DFT-r2SCAN run on Ca2LaZn2Ga2 in R-3m, no. 166 finished: real part of the dielectric function at 633 nm = -6.0, imaginary relative permittivity (2nk) at 633 nm = 16
DFT-r2SCAN run on Mg3Pd2Pt2 in C2/m, no. 12 finished: real part of the dielectric function at 633 nm = -7.0, imaginary relative permittivity (2nk) at 633 nm = 13
DFT-r2SCAN run on AgGa3Sn in P21/m, no. 11 finished: real part of the dielectric function at 633 nm = -29, imaginary relative permittivity (2nk) at 633 nm = 25
DFT-r2SCAN run on Y2PtN2 in I4/mmm, no. 139 finished: real part of the dielectric function at 633 nm = -2.5, imaginary relative permittivity (2nk) at 633 nm = 8.6
DFT-r2SCAN run on Sc4CoPt3 in I4/mmm, no. 139 finished: real part of the dielectric function at 633 nm = -5.8, imaginary relative permittivity (2nk) at 633 nm = 13
DFT-r2SCAN run on Hf4In2BN in P-3m1, no. 164 finished: real part of the dielectric function at 633 nm = 1.9, imaginary relative permittivity (2nk) at 633 nm = 20
DFT-r2SCAN run on ScCo2IrB in P4/mmm, no. 123 finished: real part of the dielectric function at 633 nm = 8.5, imaginary relative permittivity (2nk) at 633 nm = 23
DFT-r2SCAN run on Ni4PdAlP in P4/mmm, no. 123 finished: real part of the dielectric function at 633 nm = -9.4, imaginary relative permittivity (2nk) at 633 nm = 25
DFT-r2SCAN run on Rh4IrIn5 in P4/mmm, no. 123 finished: real part of the dielectric function at 633 nm = 0.35, imaginary relative permittivity (2nk) at 633 nm = 15
DFT-r2SCAN run on Ti2GaAl2 in P4/m, no. 83 finished: real part of the dielectric function at 633 nm = 0.95, imaginary relative permittivity (2nk) at 633 nm = 19
DFT-r2SCAN run on HfNb2Pd5Pt4 in I4/mmm, no. 139 finished: real part of the dielectric function at 633 nm = 14, imaginary relative permittivity (2nk) at 633 nm = 23
DFT-r2SCAN run on MgPd6Si4 in P-6m2, no. 187 finished: real part of the dielectric function at 633 nm = -0.67, imaginary relative permittivity (2nk) at 633 nm = 14